DFT results

Cu2Au2O3 (space group I41/amd) by r2SCAN+rVV10 -> mean atomic volume 13.1 Å³ per atom
InRuO3 (space group Pnma) by r2SCAN+rVV10 -> magnetization M 0.20 μ_B/atom
PdTe5 (space group P2/m) by r2SCAN+rVV10 -> bulk modulus K 42 GPa
ScOs2Sb (space group Fm-3m) by r²SCAN -> mean atomic volume 16.2 Å³ per atom
Cu3VO5 (space group P-1) by r2SCAN+U (remark: the magnetic order is undecided) -> maximum on-site magnetic moment 0.57 Bohr magnetons, μ0M 0.00 T, absolute value of the spin polarization at EF 0.00 %, energy change from FM to the most stable non-FM ordering -2 meV per magnetic atom
copper magnesium tin sulfide (Cu2MgSnS4) (space group Pmn21) by r2SCAN+rVV10 -> shear modulus μ 25 GPa, Young's modulus 68 GPa
GdCd4O(BO3)3 (space group Cm) by r²SCAN -> ΔHf -2.23 eV/atom
Zr2TiO6(310) slab (space group C2/c) by r²SCAN -> specific surface energy 0.88 J/m²
SiS (space group Pmna) by HSE06 -> theoretical minimum direct band gap 2.95 eV
silicon ditelluride (SiTe2) (space group P21/c), non-spin-polarized by r2SCAN+rVV10 -> mean atomic volume 33.7 Å³ per atom
BaHfSnTe5 (space group P-1) by r²SCAN -> mass per unit volume 5.89 g/cm³, E_hull (compound itself excluded from the hull) 41 meV atom⁻¹, E_coh per atom 3.82 eV/atom
Cu3SiO3 (space group P2221) by r²SCAN -> mass per unit volume 4.67 g/cm³, E_hull (compound itself excluded from the hull) 313 meV atom⁻¹, E_coh per atom 4.76 eV/atom, DOS(EF) 0.37 per eV per atom
Mn2Ni2SiAs (space group R3m), double counting: fixed, kelvin: 600 by r2SCAN+DMFT at 600 K with a fixed double counting, paramagnetic -> Eg (DMFT, paramagnetic) 0.0 eV, largest screened local moment along one axis from paramagnetic DMFT 3.35 Bohr magnetons, maximum instantaneous local moment along a single axis (DMFT) 3.57 Bohr magnetons
K5BaNb6O18(130) slab (space group Immm) by r²SCAN -> specific surface energy 0.99 J/m²
CrV2O6 (space group P42/mnm) by r2SCAN+U -> magnetization M 0.44 μ_B/atom
Co2GeTe5 (space group P2/m) by r2SCAN+rVV10 -> mass per unit volume 7.06 g/cm³, E_hull (compound itself excluded from the hull) 6 meV atom⁻¹, E_coh per atom 3.48 eV/atom, DOS(EF) 0.06 per eV per atom
Pd5Te7 (space group C2/m) by r²SCAN -> magnetization M 0.00 μ_B/atom
dysprosium sesquioxide (Dy2O3) (space group R-3c) by r²SCAN (remark: 4f moments left out) -> magnetization M 0.00 μ_B/atom
Nb5Fe3 (space group Im-3m) by GGA-PBEsol -> magnetization M 0.20 μ_B/atom
manganese monogermanide (MnGe) (space group P63/mmc) by r²SCAN -> ΔHf -0.12 eV/atom
P2O2Te (space group Pna21) by r2SCAN+rVV10 -> magnetization M 0.00 μ_B/atom
Cr2Ru3Al(10-12) slab (space group P-3m1) by r²SCAN -> electron work function 4.69 eV
VCr3Ni3 (space group P-6m2) by r²SCAN (remark: the magnetic order is undecided) -> maximum on-site magnetic moment 1.00 Bohr magnetons, μ0M 0.00 T, absolute value of the spin polarization at EF 0.00 %, energy change from FM to the most stable non-FM ordering -15 meV per magnetic atom
Cs2Ba3Bi4(011) slab (space group Pnma) by r2SCAN+rVV10 -> specific surface energy 0.52 J/m²